Ga₃PtSr (I4mm, no. 107), at 5 GPa by r2SCAN meta-GGA → a 4.258 Å, unit cell dimension c 10.63 Å, average nearest-neighbor distance 2.634 Å, average Ga-site bond length (first coordination sphere) 2.570 Å
PtSe₄Sn (Imma, no. 74) by r2SCAN meta-GGA (remark: without LO-TO splitting) → highest phonon wavenumber at q = 0 (without LO–TO splitting) 230 cm-1
CuSe (Pmmn), on the lattice of CuTe by r²SCAN+D3(BJ) → density of electronic states g(E) within roughly 0.2 eV on either side of the Fermi level 0.655 states/eV per atom
tetragonal scheelite BiO₄V, +2% biaxial strain in the (001) plane, other dimensions held by r2SCAN meta-GGA → average nearest-neighbor distance 1.858 Å, shortest O–neighbor distance in the first coordination shell 1.732 Å, distance from oxygen to the furthest atom in its first coordination sphere 1.732 Å
cubic perovskite CsHgF3 (Pm-3m), -3.6% biaxial strain in the (111) plane by PBEsol+D3(BJ) (remark: doubtful) → harmonic mean of the directional hole effective masses 0.763 mₑ
Ni₃S (Cmcm, no. 63) by r2SCAN meta-GGA → minimum optical phonon frequency ω_min at the Γ point (imaginary modes negative) 81.34 cm-1
AlCNSi (P3m1, no. 156), +2.4% biaxial strain in the (0001) plane, other dimensions held by WC → calculated E_gap 3.40 eV
FeKLu₂O₆ (R-3, no. 148) by HISS → total magnetic moment per atom 0.30 μ_B/atom
Ba2ScBiO6 (R-3), -1% biaxial strain in the (0001) plane by r2SCAN meta-GGA (remark: doubtful) → calculated minimum direct energy gap 2.448 eV
Hf₂N₂S (I4/mmm, no. 139) by PET-OMAD-S (machine-learned potential) → cell volume per atom 19.6 Å^3/atom
LaNiTi₂ (P4/mmm, no. 123) by BEEF-vdW (remark: without LO-TO splitting) → highest phonon wavenumber at q = 0 (without LO–TO splitting) 226 cm-1
CNb₂Pd (R-3m, no. 166) by r2SCAN meta-GGA (remark: without LO-TO splitting) → highest phonon wavenumber at q = 0 (without LO–TO splitting) 644 cm-1
CsPbCO3F (P-6m2), +1% biaxial strain in the (0001) plane by HSE06+BSE → binding energy of the lowest zero-momentum exciton 0.674 eV, n_BSE(589 nm) 2.002
MnNb (Pm-3m, no. 221) by vdW-DF → νH 0.320, longitudinal wave velocity of the polycrystalline aggregate 6.188 km/s, polycrystalline transverse sound velocity 3.187 km/s, Debye characteristic temperature from elastic data 432.0 K
ordered Ta₀.₅Nb₀.₅N (Pmm2, no. 25) by WC → density of electronic states g(E) within roughly 0.2 eV on either side of the Fermi level 0.064 states/eV per atom
ordered Sc₀.₄In₀.₂Al₀.₄N (I4mm, no. 107) by PET-OMAD-S (machine-learned potential) → Hill shear modulus 139.9 GPa, Young's modulus (Voigt–Reuss–Hill average) 341.3 GPa, elastic stiffness c11 432.3 GPa, elastic stiffness c12 56.67 GPa, elastic stiffness c13 129.5 GPa, elastic stiffness c33 332.2 GPa
AlCoCu₂ (Pmmm, no. 47) by SevenNet-l3i5 (machine-learned potential) → compression modulus 155 GPa
CdO (Fm-3m, no. 225), -1.6% uniaxial strain along [001] by r2SCAN meta-GGA → minimum optical phonon frequency ω_min at the Γ point (imaginary modes negative) 246.7 cm-1
P₃PbSbSn₂Zn (P1, no. 1), +0.5% biaxial strain in the (100) plane by GAM (remark: doubtful: the gap is so narrow that the bands may be crossed or inverted) → calculated E_gap 0.12 eV
KCu3S2 (P-3m1) by GGA-PBEsol → compression modulus 20 GPa
CsF₆HgLi (P3m1, no. 156) by r2SCAN meta-GGA → volumetric mass density 4.298 g/cm^3, average nearest-neighbor distance 2.062 Å, a 5.936 Å, average distance from the Li site to its 12 nearest neighbors 2.973 Å
CSi₃Ta₈ (P422, no. 89) by MACE-MPA-0 (machine-learned potential) → formation enthalpy -0.36 eV per atom
H2As2ZrO6 (P-3) by HSE06+D3 → calculated E_gap 6.39 eV
ordered Sn₀.₂₅Ge₀.₅Si₀.₂₅O₂ (Cmmm, no. 65) by r2SCAN meta-GGA → harmonic mean of the directional hole effective masses 1.415 mₑ, Hill shear modulus 145.8 GPa, Young's modulus (Voigt–Reuss–Hill average) 366.2 GPa, νH 0.256, longitudinal wave velocity of the polycrystalline aggregate 8.563 km/s